| Compound | Symmetry | Theory | Result |
|---|---|---|---|
| IrLa3Mg3 | Fd-3m, #227 | r2SCAN meta-GGA | Drude plasma frequency 1.92 eV; root mean square (RMS) electron velocity on the Fermi surface 2.30 ×10⁵ m/s; interconnect figure of merit ρλ 32.8 ×10⁻¹⁶ Ω m² |
| LaS2Y | P4/mmm, #123 | r2SCAN meta-GGA | Drude plasma frequency 6.07 eV; root mean square (RMS) electron velocity on the Fermi surface 7.58 ×10⁵ m/s; interconnect figure of merit ρλ 11.1 ×10⁻¹⁶ Ω m²; smallest principal plasma frequency 6.05 eV; max. plasma freq. 6.12 eV; ρλ product along the best axis 10.8 ×10⁻¹⁶ Ω m² |
| AlCoFeGa | I-4m2, #119 | r2SCAN meta-GGA | Drude plasma frequency 3.33 eV; root mean square (RMS) electron velocity on the Fermi surface 4.54 ×10⁵ m/s; interconnect figure of merit ρλ 20.6 ×10⁻¹⁶ Ω m²; smallest principal plasma frequency 3.28 eV; max. plasma freq. 3.41 eV; ρλ product along the best axis 19.9 ×10⁻¹⁶ Ω m² |
| Al4GaPd2 | R-3m, #166 | r2SCAN meta-GGA | Drude plasma frequency 6.97 eV; root mean square (RMS) electron velocity on the Fermi surface 9.90 ×10⁵ m/s; interconnect figure of merit ρλ 10.4 ×10⁻¹⁶ Ω m²; smallest principal plasma frequency 5.36 eV; max. plasma freq. 7.65 eV; ρλ product along the best axis 8.85 ×10⁻¹⁶ Ω m² |
| CaPd2In4 | Pnma | r2SCAN meta-GGA | Drude plasma frequency 4.31 eV; root mean square (RMS) electron velocity on the Fermi surface 6.19 ×10⁵ m/s; interconnect figure of merit ρλ 17.5 ×10⁻¹⁶ Ω m²; smallest principal plasma frequency 2.94 eV; max. plasma freq. 5.79 eV; ρλ product along the best axis 10.4 ×10⁻¹⁶ Ω m² |
| SrMg3Ag2 | P6/mmm | r2SCAN meta-GGA | Drude plasma frequency 4.91 eV; root mean square (RMS) electron velocity on the Fermi surface 7.22 ×10⁵ m/s; interconnect figure of merit ρλ 15.8 ×10⁻¹⁶ Ω m²; smallest principal plasma frequency 4.12 eV; max. plasma freq. 6.21 eV; ρλ product along the best axis 10.5 ×10⁻¹⁶ Ω m² |
| FeIrNiO6 | P-31c, #163 | r2SCAN+U | Drude plasma frequency 1.60 eV; root mean square (RMS) electron velocity on the Fermi surface 1.69 ×10⁵ m/s; interconnect figure of merit ρλ 33.6 ×10⁻¹⁶ Ω m²; smallest principal plasma frequency 1.60 eV; max. plasma freq. 1.61 eV; ρλ product along the best axis 32.8 ×10⁻¹⁶ Ω m² |
| Ga3Ni5 | Cmmm, #65 | r2SCAN meta-GGA | Drude plasma frequency 4.07 eV; root mean square (RMS) electron velocity on the Fermi surface 3.94 ×10⁵ m/s; interconnect figure of merit ρλ 13.1 ×10⁻¹⁶ Ω m²; smallest principal plasma frequency 3.69 eV; max. plasma freq. 4.49 eV; ρλ product along the best axis 11.2 ×10⁻¹⁶ Ω m² |
| AlNb2Pd | P4/mmm, #123 | r2SCAN meta-GGA | Drude plasma frequency 6.07 eV; root mean square (RMS) electron velocity on the Fermi surface 6.10 ×10⁵ m/s; interconnect figure of merit ρλ 8.74 ×10⁻¹⁶ Ω m²; smallest principal plasma frequency 4.34 eV; max. plasma freq. 6.77 eV; ρλ product along the best axis 7.17 ×10⁻¹⁶ Ω m² |
| FeIn2Sc6 | P-62m, #189 | r2SCAN meta-GGA | Drude plasma frequency 2.54 eV; root mean square (RMS) electron velocity on the Fermi surface 3.19 ×10⁵ m/s; interconnect figure of merit ρλ 27.4 ×10⁻¹⁶ Ω m²; smallest principal plasma frequency 1.33 eV; max. plasma freq. 3.97 eV; ρλ product along the best axis 12.4 ×10⁻¹⁶ Ω m² |
| La2Sr3Te6Y | C2/m, #12 | r2SCAN+rVV10 | Drude plasma frequency 3.16 eV; root mean square (RMS) electron velocity on the Fermi surface 5.27 ×10⁵ m/s; interconnect figure of merit ρλ 27.4 ×10⁻¹⁶ Ω m²; smallest principal plasma frequency 2.69 eV; max. plasma freq. 3.41 eV; ρλ product along the best axis 24.4 ×10⁻¹⁶ Ω m² |
| Co2Sn3 | P63/mmc | r2SCAN meta-GGA | Drude plasma frequency 3.96 eV; root mean square (RMS) electron velocity on the Fermi surface 5.98 ×10⁵ m/s; interconnect figure of merit ρλ 19.2 ×10⁻¹⁶ Ω m²; smallest principal plasma frequency 1.33 eV; max. plasma freq. 4.75 eV; ρλ product along the best axis 13.3 ×10⁻¹⁶ Ω m² |